Calculated properties

monoclinic CaMgY2O8 (Cm) was studied in DFT (r2SCAN), where its ΔHf equals -2.49 eV per atom.
tetragonal Ge3ZrO8 (P-42m) was studied in DFT (r2SCAN), where its static k value equals 20.4.
Within DFT (LDA), C4H6I2N2Zn (Cmcm) (at 8 GPa) (remark: doubtful) is found to have a harmonic average of the effective mass of holes over crystal directions of 0.582 m_e.
orthorhombic HfVMo2N2 (Amm2) was studied in DFT (r2SCAN), where its average volume per atom equals 12.6 Å3/atom.
C22H10Cl4N2 (P-1) (at 1 GPa) was studied in r2SCAN+D3(BJ), where its me* equals 1.78 m_e.
Within DFT (r2SCAN), Li6TaBiO8 (Fmm2) (-3% uniaxial strain along [010]) (remark: doubtful) is found to have a harmonic average of the effective mass of holes over crystal directions of 2.601 m_e.
monoclinic AgGaSeSO8 (C2/m) (C2/m-ordered, unlike-pair fraction 0%) was studied in AM05 (remark: doubtful: it includes the strain energy of another functional's geometry), where its ΔHf equals -0.83 eV per atom.
Within PET-OMat-S (machine-learned potential), tetragonal CaTaNO2 (I4/mcm) is found to have an average volume per atom of 12.5 Å3/atom.
Within WC, cubic Ti5Ir3 (Im-3m) is found to have a computed band gap Eg of 0.00 eV.
triclinic MgGa2SSe3 (P1) (-1% uniaxial deformation along [001]) was studied in hybrid DFT (HSE06), where its average volume per atom equals 24.8 Å3/atom.
Within PET-OMAD-S (machine-learned potential), spinel MgTi2O4 (-2.4% uniaxial deformation along [111]) is found to have an average volume per atom of 10.6 Å3/atom.
Sr4CuAuAs2 (P4/mmm) was studied in mBJ, where its computed direct band gap equals 0.751 eV.
hexagonal NbMnAs (P-62m) was studied in v2-sregTM (remark: not the ground state), where its total magnetic moment per atom equals 0.48 Bohr magnetons per atom.
D022 vanadium trialuminide (+2% equibiaxial strain in (110), other strain components zero) was studied in DFT (LDA), where its density of states within about 0.2 eV of the Fermi energy equals 0.262 states/eV per atom, its average Fermi velocity equals 1.992 10⁵ m/s, its E_strain equals 11.70 meV atom⁻¹ and its mean in-plane stress (negative in compression) equals 6.423 GPa.
Within hybrid DFT (HSE06), hexagonal LaYNi4Ga2 (P-6m2) is found to have a min. optical phonon freq. at Γ (imag. as negative) of 57.31 cm⁻¹.
monoclinic Hg3Cu7 (C2/m) was studied in DFT (r2SCAN), where its average volume per atom equals 14.4 Å3/atom.
tetragonal LaIrGe3 (I4mm) was studied in DFT (PBEsol), where its density of states within about 0.2 eV of the Fermi energy equals 0.306 states/eV per atom.
Within mTASK, orthorhombic C13H6F3I2N (P212121) (at 4 gigapascals) is found to have a computed direct band gap of 2.584 eV.
orthorhombic IrPtCuAl3 (Pmm2) was studied in DFT (r2SCAN), where its mass density equals 8.984 g cm⁻³, its nearest-neighbor distance averaged over all atoms equals 2.454 Å, its cell length a equals 4.042 Å, its unit-cell parameter b equals 4.159 Å, its unit cell dimension c equals 5.848 Å and its mean bond length between the Ir site and its 10 nearest neighbours equals 2.790 Å.
Within M08-SO, monoclinic Sc6S2Se2Te5 (C2/m) (at 1.5 gigapascals) is found to have a computed band gap Eg of 3.24 eV.
Within DFT (PBEsol), monoclinic Sc6Bi2SbTe3 (C2/m) (-4.5% (001) biaxial strain) is found to have a density of states within about 0.4 eV of the Fermi energy of 0.514 states/eV per atom, an E_strain of 28.43 meV atom⁻¹ and a mean in-plane stress (negative in compression) of -4.106 GPa.
Within PET-MAD-S 1.6 (machine-learned potential), tetragonal HfAg3 (P4/nmm) is found to have a ΔHf of -0.03 eV per atom.
Within DFT (PBEsol), tetragonal WGe (P4/nmm) is found to have a ΔHf of -0.02 eV per atom.
monoclinic CsRbAgBi (P21/m) was studied in PET-MAD-S 1.6 (machine-learned potential), where its isotropic shear modulus μ (Hill approximation) equals 6.54 GPa, its aggregate Young's modulus Y (VRH) equals 17.16 GPa, its ν_VRH equals 0.312, its longitudinal acoustic velocity (polycrystalline average) equals 2.121 km s⁻¹, its vt (polycrystal) equals 1.109 km s⁻¹ and its Debye temperature from elastic wave velocities equals 106.4 K.
rhombohedral Sn3AsO4F3 (R3) was studied in DFT (PBEsol), where its me* equals 0.95 m_e.
Within DFT (PBEsol), tetragonal EuAg2Ga2 (I4/mmm) is found to have a density of states within about 0.2 eV of the Fermi energy of 1.366 states/eV per atom, a spin polarization near EF of 58.30 % and a maximum atom-resolved spin moment of 6.509 μB.
Within DFT (PBEsol), monoclinic Mn4HgS4Te (Cm) is found to have a density of states within about 0.2 eV of the Fermi energy of 0.399 states/eV per atom, a spin polarization near EF of -34.09 % and a maximum atom-resolved spin moment of 4.253 μB.
monoclinic Pb2H6Zn (P21/c) was studied in hybrid DFT (HSE06), where its me* equals 0.31 m_e.
Within DFT (r2SCAN), tetragonal LaCo2B2 (I4/mmm) (in the unit cell of LaTi2B2) is found to have a computed band gap Eg of 0.00 eV.
HgMn3Se3Te (P3m1) was studied in hybrid DFT (HSE06) (remark: not the ground state), where its maximum atom-resolved spin moment equals 4.624 μB.
monoclinic SnPt2O6 (C2/m) (shear strain of +3% between the [001] and [010] directions) was studied in r2SCAN+D3(BJ) (remark: doubtful), where its me* equals 0.97 m_e.
ilmenite-type nickel(II) titanate was studied in hybrid DFT (HSE06), where its computed band gap Eg equals 4.07 eV.